Computed values

| compound | symmetry | functional | result |
|---|---|---|---|
| PdSnP | P2₁/c | r2SCAN | ε″ (interband, 3 eV) 22; ε″ (interband, 5 eV) 7.4 |
| FePd₂ | I4/mmm | r2SCAN | ε″ (interband, 0.5 eV) 70; ε″ (interband, 0.75 eV) 45; ε″ (interband, 1 eV) 26; ε″ (interband, 1.25 eV) 21; ε″ (interband, 1.5 eV) 21; ε″ (interband, 2 eV) 22 |
| MgRh₂Ga₅ | Immm | r2SCAN | ε″ (interband, 3 eV) 13; ε″ (interband, 5 eV) 12 |
| Y₄Ge₂SeS | P2/m | r2SCAN | ε″ (interband, 3 eV) 8.1; ε″ (interband, 5 eV) 7.4 |
| PrCuPb | P63/mmc | r2SCAN | ε″ (interband, 3 eV) 14; ε″ (interband, 5 eV) 9.4 |
| Ge₄Te₂SeS | Fmm2 | r²SCAN+rVV10 | ε″ (interband, 3 eV) 18; ε″ (interband, 5 eV) 5.7 |
| Sc₃ZrRu₄ | R3̄m | r2SCAN | ε″ (interband, 0.5 eV) 40; ε″ (interband, 0.75 eV) 18; ε″ (interband, 1 eV) 6.9; ε″ (interband, 1.25 eV) 4.5; ε″ (interband, 1.5 eV) 8.9; ε″ (interband, 2 eV) 14 |
| ScNiCu | Cmcm | r2SCAN | ε″ (interband, 0.5 eV) 90; ε″ (interband, 0.75 eV) 40; ε″ (interband, 1 eV) 24; ε″ (interband, 1.25 eV) 22; ε″ (interband, 1.5 eV) 24; ε″ (interband, 2 eV) 19 |
| TiIrPdAl | I4̄m2 | r2SCAN | ε″ (interband, 3 eV) 22; ε″ (interband, 5 eV) 10 |
| Ba2Mg15In2 | R-3m | r2SCAN | ε″ (interband, 3 eV) 6.3; ε″ (interband, 5 eV) 1.4 |
| BaAu2SbAs | P21/m | r²SCAN+rVV10 | ε″ (interband, 3 eV) 13; ε″ (interband, 5 eV) 7.4 |
| MgZr₃Tc₂ | P4/mmm | r2SCAN | ε″ (interband, 3 eV) 23; ε″ (interband, 5 eV) 11 |